[DFT-r2SCAN] tetragonal Ca6O8V (I4/mmm), neutral interstitial Ca (Ca(i)), 30-site supercell, all Δμ = 0 relative to the elemental phases (remark: doubtful: it includes the strain energy of another functional's geometry): defect formation enthalpy ΔHf = -2.78 eV
[DFT-r2SCAN] cubic NiTi2 (Fd-3m), Ga-for-Ni substitution (Ga(Ni)), on 1 of 8 sublattice sites: DOS within ~0.4 eV of EF = 1.187 states/eV per atom
[PET-OMAD-S (machine-learned potential)] tetragonal HfMgPdZr (P4mm): bulk elastic modulus = 83 GPa
[r2SCAN+SOC] trigonal NbW2(0001) slab (P-3m1), 11.0 Å thick film: surface energy per unit area = 3.19 J/m2
[r2SCAN+D3(BJ)-ATM] tetragonal La2Nb2O5S2 (I4/mmm), N-for-O substitution (N(O)) (4-fold site), 20% N substitution: DOS within ~0.4 eV of EF = 0.246 states/eV per atom
[DFT-r2SCAN] tetragonal TaW8 (I4/mmm), neutral W-site vacancy (V(W)) (next to 2 Ta and 6 W), 27-atom supercell (remark: doubtful): DOS within ~0.4 eV of EF = 0.511 states/eV per atom
[DFT-PBEsol] orthorhombic SbSc4Te3 (Cmmm), neutral interstitial Sc (Sc(i)), 32-site supercell, all Δμ = 0 relative to the elemental phases: defect formation enthalpy ΔHf = 2.78 eV
[r2SCAN+SOC] tetragonal AlAu4(110) slab (I4/m), 10.2 Å thick film (remark: doubtful: it includes the strain energy of another functional's geometry): surface energy per unit area = 0.72 J/m2
[DFT (LDA)] monoclinic Bi2Ge2O7(110) slab (C2/m), 5.7 Å thick film: valence band maximum below the vacuum level = 6.82 eV
[r2SCAN+SOC] hexagonal AsHfMo(10-10) slab (P-62m), 18.3 Å thick film: work function = 3.98 eV
[r2SCAN+D3(BJ)] triclinic Al3Ga6InP10 (P1) (remark: doubtful): effective mass of electrons = 0.38 mₑ
[DFT (LDA)] triclinic BrCsGeI2 (P1), neutral Ge-site vacancy (V(Ge)), 30-site supercell, all Δμ = 0 relative to the elemental phases (remark: doubtful: it includes the strain energy of another functional's geometry): defect formation enthalpy ΔHf = 1.30 eV
[DFT-PBEsol] RbCuC2 (P4/mmm), (110) surface, 6.3 Å film: electron affinity χ = 2.56 eV
[DFT-r2SCAN] orthorhombic Ge3Pd2SiTi4 (Amm2): crystal density = 6.983 g/cm^3, ⟨dNN⟩ = 2.490 Å, a-axis lattice constant = 3.780 Å, lattice parameter b = 9.030 Å, unit cell dimension c = 9.060 Å, average distance from Si to its 9 nearest neighbors = 2.576 Å
[r2SCAN+D3(BJ)] rhombohedral CuHf2InO6 (R3), neutral interstitial Hf (Hf(i)), 70-atom supercell: largest displacement magnitude among host-lattice atoms = 2.011 Å
[DFT-r2SCAN] monoclinic MoV6(100) slab (C2/m), 8.9 Å thick film: work function = 3.92 eV